DFT results

GGA-PBEsol predicts that Li3BrI2 in Imm2 has a formation energy of -1.46 eV atom⁻¹.